First-principles data

Q: What does PET-OMat-S (machine-learned potential) give for monoclinic La₂NaSe₄Tl [P2/m, No. 10]?
A: The lowest zone-center optical phonon frequency (negative if imaginary) is 41.82 1/cm.

Task: estimate the PET-OMat-S (machine-learned potential) result for orthorhombic As₄Sc₅Te [Immm, No. 71].
Answer: lowest zone-center optical phonon frequency (negative if imaginary) 71.85 1/cm

Task: estimate the HSE06+D3(BJ) result for monoclinic C₂H₅Cl [P2₁/c, No. 14] (at 2 GPa).
Answer: lowest zone-center optical phonon frequency (negative if imaginary) 39.99 1/cm

Task: estimate the SevenNet-0 (machine-learned potential) result for orthorhombic Co₃Mn₂Si [Cmmm, No. 65].
Answer: lowest zone-center optical phonon frequency (negative if imaginary) -41.98 1/cm

Task: estimate the DFT-PBEsol result for rhombohedral Cl₆RaSi [R3̄, No. 148].
Answer: lowest zone-center optical phonon frequency (negative if imaginary) 42.30 1/cm

Task: estimate the EAM (force field) result for TiAl8 [I4/mmm].
Answer: lowest zone-center optical phonon frequency (negative if imaginary) 128.5 1/cm

Task: estimate the r2SCAN+D3(BJ) result for monoclinic C₁₈H₁₀Cl₂N₂O₄ [P2₁/c, No. 14] (at 2 GPa).
Answer: lowest zone-center optical phonon frequency (negative if imaginary) 48.98 1/cm

Q: What does PET-OMat-S (machine-learned potential) give for orthorhombic CoFe₆Ni₄Pt [Amm2, No. 38]?
A: The lowest zone-center optical phonon frequency (negative if imaginary) is 88.69 1/cm.

Q: What does MACE-MPA-0 (machine-learned potential) give for orthorhombic CoTi₄W [Cmmm, No. 65]?
A: The lowest zone-center optical phonon frequency (negative if imaginary) is 111.7 1/cm.

Task: estimate the DFT-PBEsol result for rorisite (CaFCl) [P4/nmm] (+1.2% biaxial strain in the (001) plane).
Answer: lowest zone-center optical phonon frequency (negative if imaginary) 130.7 1/cm

Task: estimate the MEAM (force field) result for monoclinic Co₅Cu [P2/m, No. 10].
Answer: lowest zone-center optical phonon frequency (negative if imaginary) 124.9 1/cm

Task: estimate the PET-OMAD-S (machine-learned potential) result for tetragonal AgTl₅ [P4/mmm, No. 123].
Answer: lowest zone-center optical phonon frequency (negative if imaginary) 20.47 1/cm

Task: estimate the PET-OMat-S (machine-learned potential) result for tetragonal FeH₄Na₂ [I4/mmm, No. 139].
Answer: lowest zone-center optical phonon frequency (negative if imaginary) 180.4 1/cm

Task: estimate the DFT-PBEsol result for hexagonal PtRh₅ [P6̄2m, No. 189].
Answer: lowest zone-center optical phonon frequency (negative if imaginary) 131.2 1/cm

Task: estimate the PET-OMAD-S (machine-learned potential) result for orthorhombic Ag₆AsAu₂ [Immm, No. 71].
Answer: lowest zone-center optical phonon frequency (negative if imaginary) 44.28 1/cm

Q: What does HSE06+D3(BJ) give for monoclinic C₂H₆Cd [P2₁/c, No. 14] (at 2 GPa)?
A: The lowest zone-center optical phonon frequency (negative if imaginary) is 34.99 1/cm.

Q: What does DFT-PBEsol give for RbTlSc2Se4 [P-6m2]?
A: The lowest zone-center optical phonon frequency (negative if imaginary) is 41.92 1/cm, the mean high-frequency relative permittivity is 8.293 and the n_avg (long-wavelength limit, mean over directions) is 2.880.

Task: estimate the SevenNet-0 (machine-learned potential) result for tetragonal Co₅CuPt [I4mm, No. 107].
Answer: lowest zone-center optical phonon frequency (negative if imaginary) 51.77 1/cm

Task: estimate the DFT-PBEsol result for tetragonal AlMg₈ [I4/mmm, No. 139].
Answer: lowest zone-center optical phonon frequency (negative if imaginary) 134.2 1/cm

Q: What does MACE-MPA-0 (machine-learned potential) give for tetragonal LuNiSi [I4₁md, No. 109]?
A: The lowest zone-center optical phonon frequency (negative if imaginary) is 72.34 1/cm.

Q: What does PBEsol+D3 give for LaAlS3 [R-3c]?
A: The lowest zone-center optical phonon frequency (negative if imaginary) is 58.69 1/cm.

Q: What does DFT-PBEsol give for cubic MoRb₄S₄ [P4̄3m, No. 215]?
A: The lowest zone-center optical phonon frequency (negative if imaginary) is 33.53 1/cm.

Task: estimate the DFT-PBEsol result for rhombohedral C₃Zn₂Zr₅ [R3̄m, No. 166].
Answer: lowest zone-center optical phonon frequency (negative if imaginary) 28.09 1/cm

Task: estimate the SevenNet-0 (machine-learned potential) result for tetragonal Al₄Nb₂Zr [I4/mmm, No. 139].
Answer: lowest zone-center optical phonon frequency (negative if imaginary) 33.01 1/cm

Task: estimate the MACE-MPA-0 (machine-learned potential) result for orthorhombic CMo₃NRu [Imm2, No. 44].
Answer: lowest zone-center optical phonon frequency (negative if imaginary) 67.01 1/cm

Task: estimate the DFT-PBEsol result for anatase titanium dioxide (+2% biaxial strain in the (001) plane, other dimensions held).
Answer: lowest zone-center optical phonon frequency (negative if imaginary) 73.65 1/cm, mean high-frequency relative permittivity 6.791, n_avg (long-wavelength limit, mean over directions) 2.606 and optical birefringence (extraordinary minus ordinary) -0.082
Measurements on unstrained TiO2 (anatase, I41/amd) find an electronic permittivity of 6.25 (at 600 nm), a refractive index of 2.554 (at 589 nm) and a size of the birefringence of 0.073 (at 589 nm, uniaxial negative).

Q: What does DFT-r2SCAN give for RhCo4Ga5 [P4/mmm] (remark: doubtful)?
A: The lowest zone-center optical phonon frequency (negative if imaginary) is 73.77 1/cm.

Task: estimate the r2SCAN+D3(BJ) result for triclinic Cl₁₀H₆Pb₄Si₄ [P1̄, No. 2] (at 4.5 GPa).
Answer: lowest zone-center optical phonon frequency (negative if imaginary) 27.30 1/cm

Q: What does DFT-r2SCAN give for rhombohedral CdMnS₂ [R3m, No. 160] (remark: not the ground state)?
A: The lowest zone-center optical phonon frequency (negative if imaginary) is 64.97 1/cm.

Task: estimate the MACE-MPA-0 (machine-learned potential) result for rhombohedral Al₃O₇Sb [R3m, No. 160].
Answer: lowest zone-center optical phonon frequency (negative if imaginary) -45.55 1/cm

Task: estimate the SevenNet-l3i5 (machine-learned potential) result for rhombohedral Co₈SiSn₃Ti₄ [R3̄m, No. 166].
Answer: lowest zone-center optical phonon frequency (negative if imaginary) 40.37 1/cm

Q: What does GFN1-xTB (tight binding) give for monoclinic Ga₄InP₅ [Cm, No. 8]?
A: The lowest zone-center optical phonon frequency (negative if imaginary) is 62.15 1/cm.